Calculated properties

At the N12 level, ZnCaSiGeN4 in I-4 shows a bulk modulus K of 157 GPa.
According to HSE06+D3(BJ), TaZrSe2Te2 in P-3m1 has a bulk modulus K of 48 GPa.
At the PET-MAD-S 1.6 (machine-learned potential) level, GaAl3SbAs3 in R3m shows a bulk modulus K of 62 GPa.
At the PBEsol level, Ru2LaSb2 in I4/mmm shows a bulk modulus K of 122 GPa.
According to SevenNet-l3i5 (machine-learned potential), AuAg3Zr8Hf4 in I4/mmm has a bulk modulus K of 101 GPa.
At the PBEsol level, Ga2ScAlO6 in R3 shows a bulk modulus K of 211 GPa.
According to PBEsol, Zr4SeS7 in R3m has a bulk modulus K of 42 GPa.
At the PET-OMat-S (machine-learned potential) level, ZnRhRuTi in F-43m shows a bulk modulus K of 184 GPa.
At the PET-OMat-S (machine-learned potential) level, Cd5ZnRu in Immm shows a bulk modulus K of 78 GPa.
At the PBEsol level, SnAl4SiSe2 in I-4 shows a bulk modulus K of 56 GPa.
At the PET-OMat-S (machine-learned potential) level, MgPb7Se8 in C2/m shows a bulk modulus K of 43 GPa.
According to r2SCAN, Ni3Fe3Cu2 in Cmmm has a bulk modulus K of 187 GPa.